Simulation summary

amorphous SiO2 with 4.1 OH per nm², band of the torsion of OH bonded to Si (the lower in wavenumber of 2 such; 2 modes per cell) at the reacting site after the step O-SiHCl2* + H2O → O-SiHCl(OH)* + HCl (earlier: SiHCl3 binds at O-H and loses Cl as HCl), 1.5 nm² cell by r2SCAN+rVV10 (remark: such values missed their lab check in r2SCAN+rVV10; one small patch, and a learned potential made the glass; the product may have lower forms; less sure, as it couples to atoms that were held) → lowest harmonic normal-mode frequency within the band 575 cm-1, ν̃_harm of the band's highest-wavenumber component 594 cm-1, ω_harm for an E-field along the surface normal 589 cm-1, harmonic frequency ω as probed by a surface-parallel IR field 582 cm-1
Ce-doped tetragonal ZrO2 (P42/nmc) with 6.25% of the cation sites substituted, epitaxially strained to the (001) plane of the polar phase at +1% biaxial strain, in its own lowest-energy orientation, single Zr30Ce2O64 SQS by HSE06 on r2SCAN+rVV10 geometries (remark: the same calculation in r2SCAN+rVV10 missed its lab check) → total energy relative to the ferroelectric orthorhombic (Pca2_1) film 32.2 meV per formula unit
H + TiF4 → HF + TiF3 (abstraction, gas phase) by ωB97X-D3(BJ) → internuclear separation of the reacting Ti–F bond in the first reactant 1.74 Å, Ti–F Mayer bond order in the first reactant (reacting bond) 0.98, Ti Hirshfeld charge (first reactant) 0.84 e
zinc-blende GaAs (space group F-43m), Si on As's site, charge -1 by DFT-r2SCAN (remark: such values missed their lab check; one k-point can split like atoms by about 0.3 eV) → initial-state As 3d core-level binding-energy shift relative to the perfect crystal, averaged over 11 atoms 4.0 Å from the defect center -0.27 eV
gaseous SiCp, name: (cyclopentadienyl)silicon by ωB97X-D3(BJ) → shortest center-to-ligand Si-C distance 2.018 Å, longest center-to-ligand Si–C distance 2.731 Å
Li2AgIn (space group F-43m) by TASK (remark: not checked against measurements) → total Fermi surface area, summed over both spins 31.1 Å⁻², mean Fermi velocity vF 12.1 ×10⁵ m/s, g(EF), electronic density of states per atom at the Fermi level 0.289 states/(eV atom)
gas-phase reaction CHI3 → CI3 + H by a collision-limit estimate on r2SCAN-D4//PBE0-D3(BJ) (remark: not checked against measurements) → upper bound on log10(k∞/s⁻¹) at 200 °C -22.7, upper bound on log10(k∞/s⁻¹) at 300 °C -15.8, upper bound on log10(k∞/s⁻¹) at 400 °C -10.9
borophosphosilicate glass with three B and two P to 14 Si (modelled as Si28B6P4O75), reaction P-O + HF → P-F + H-O of one molecule with one P-O bond, at one 1.56 Å bond picked for a low transition state, with the attacked P bonded to 4 O, and the leaving O to 1 P and 1 Si at an angle of 147° to the bond by transition-state theory on r2SCAN+rVV10 (remark: not checked against measurements; the glass is a bond-switching model; other bonds change too; may be several orders of magnitude too high; the highest of 3 saddles; the H passes by way of another atom; a higher saddle may lie on the way; no tunnelling or back reaction) → log10 of the rate constant in s⁻¹ from the pre-reaction complex at 25 °C -0.4, log10 per-bond rate (s⁻¹, equilibrated with 1 bar of gas, 25 °C) -1.2
the reaction Al(N(CH3)2)I2* → Al(N(CH3)2)I* + I* on Al-terminated Al3Ti(110) by optB88-vdW//rev-vdW-DF2 (remark: this method puts whole depositions too far uphill) → energy of reaction with all species adsorbed separately 0.04 eV
bare Ru(0001), reaction AlMe3 → AlMe2* + Me* (AlMe3 = trimethylaluminium) at a full inhibitor layer of (dimethylamino)trimethylsilane (bound by SiMe3(NMe2) → SiC5H14N* + ½ H2; 1.9 per nm²), 1.57 nm² cell, gas at 10 Pa by transition-state theory on r2SCAN+rVV10 (remark: not checked against measurements; from a constrained structure, not a true saddle; other bonds change too; the inhibitors move aside, over an unknown barrier; the product can fall back, so it assumes a further step that takes 1 s; the top may be a constrained point on the way into the layer; with estimated vibrations) → log10(net TOF / s⁻¹) at 150 °C, without competing reactions 3.1, log10(net TOF / s⁻¹) at 250 °C, without competing reactions 2.3, log10(net TOF / s⁻¹) at 350 °C, without competing reactions 0.5
gaseous CHCl3, name: trichloromethane by PBE0-D3(BJ)//ωB97X-D3(BJ) → vertical IP 11.06 eV, adiabatic ionization energy 10.89 eV
amorphous HfO2 with 6.7×10¹⁴ OH/cm², reaction O-H* + Hf(MeCp)2Me(OMe) → O-Hf(MeCp)2Me* + MeOH (Hf(MeCp)2Me(OMe) = methoxo(methyl)bis(methylcyclopentadienyl)hafnium) at a full inhibitor layer of butanethiol (bound by BuSH + OH* → C4H9S* + H2O; 3.3 per nm²), 1.19 nm² supercell by optB88-vdW//r2SCAN+rVV10 (remark: not checked against measurements; a surface atom is drawn up, over an unknown barrier; an unconfirmed saddle; one patch of a glass that a learned potential made) → saddle-point energy relative to the isolated reactants 0.49 eV, activation barrier from the adsorbed state 1.81 eV, change in transition-state energy due to the inhibitor (inhibited − uninhibited, most favorable site on each) 1.26 eV
the aqueous cleavage of the Si-H bond of Si(OH)2F-H by F⁻, 3 further explicit waters, etchant at 1 mol/L, an alternative to the lowest path found, associative path by r2SCAN-D4/SMD//B3LYP-D4 (remark: this method missed its lab check) → ΔG‡(25 °C, largest rise from reactants or any earlier minimum) 66.0 kJ/mol
elementary step Al(C2H5)3F* → Al(C2H5)3* + F* on the Al-terminated (110) surface of γ-TiAl by harmonic transition-state theory on r2SCAN+rVV10//rev-vdW-DF2 (remark: the same calculation in rev-vdW-DF2 missed its lab check on barriers; the surface itself rearranges; DFT didn't follow the whole path; the slab's lower magnetic state isn't used) → log₁₀ of the forward rate constant kf (s⁻¹) at 200 °C 2.0, log₁₀ of the forward rate constant kf (s⁻¹) at 300 °C 3.7, log₁₀ of the forward rate constant kf (s⁻¹) at 400 °C 4.9, log10 of the reverse rate constant in s⁻¹ at 300 °C, per site at unit coverages 6.9
amorphous In-Ga-O with In:Ga = 1:1, In atom (bonded to 6 O; 3.97 Å from the defect) at an O vacancy holding one H (charge +1; as H on metal; the missing O was bonded to 2 In and 1 Ga; nearest metals In at 1.8 Å, In at 2.0 Å, Ga at 2.8 Å, In at 3.6 Å and Ga at 3.7 Å) by HSE06 on r2SCAN geometries (remark: such values missed their lab check, which had only other elements; a learned potential made the glass; includes a lasting rearrangement of the glass) → ¹¹⁵In C_Q 250 MHz
dissociation of gaseous SF3Br⁺ into SF3 and Br⁺ by ωB97M-V//ωB97X-D3(BJ) (remark: not checked against measurements) → fragmentation energy at 0 K 3.83 eV